Calculated properties

* Au5 Ir4 Ni1 (P4/mmm): SevenNet-0 (machine-learned potential) volume 16 Å³/atom
* As2 Sc3 Se1 (P-3m1): DFT-r2SCAN volume 21 Å³/atom
* Cs3 Nb1 O4 (Imm2), +0.75% biaxial strain in the (001) plane: DFT-HSE06 longest distance from Cs to its first shell of neighbours 3.154 Å, strain normal to the (001) plane -0.418 %
* Bi1 O1 P1 S2 (P4/nmm), at 1 GPa: vdW-DF2 volume 20 Å³/atom
* S1 Sb2 Se2 (C2/m), at 0.5 GPa: r²SCAN+rVV10 volume 27 Å³/atom
* TiS2 (titanium disulphide), sheet: DFT-PBEsol lowest optical phonon at the zone centre (negative if imaginary) 154.7 cm⁻¹
* Hf1 O6 Y2 Zn1 (C2/m): DFT-HSE06 volume 13 Å³/atom
* Ca1 S3 Sn1 (Cmcm): DFT-PBEsol shear modulus (Hill average) 32.44 GPa, Young's modulus (Hill average) 83.55 GPa, Poisson's ratio (Hill average) 0.288, longitudinal speed of sound in a polycrystal 5.209 km/s, transverse speed of sound in a polycrystal 2.844 km/s
* pseudocubic Si3P4 (P-43m): DFT-PBEsol lowest optical phonon at the zone centre (negative if imaginary) 142.5 cm⁻¹
* ilmenite CdSnO3 (R-3), +2.4% uniaxial strain along [1-100], other dimensions held: evGW@r²SCAN computed smallest direct gap 2.875 eV; vs measured: unstrained CdSnO3 (ilmenite, R-3): band gap 3.07 eV
* PtNiCu2Al6 (P3m1): DFT-PBEsol volume 15 Å³/atom
* Na6CrFeSi2C2O14 (Pm), +0.75% shear strain between [010] and [100]: DFT-HSE06 (remark: not the ground state) mean distance to the nearest neighbour 1.693 Å, shortest distance from C to its first shell of neighbours 1.262 Å, longest distance from C to its first shell of neighbours 1.290 Å